Computed values

[r2SCAN] Ta at the coincidence interface of Rh(111) with Ta-terminated WC-type TaN(0001), 1 solute per 1.00 nm², 16:13 surface unit cell match, twist angle 13.9°, TaN strain 1.5% and 1.5% (remark: not checked against measurements; an idealized interface, with no sites tried inside the TaN; the host has moments that may be an artifact; the conductor would break within itself first): fracture-surface segregation energy of a solute from a substitutional site in bulk Rh to the TaN fracture surface, negative if bound = 3.29 eV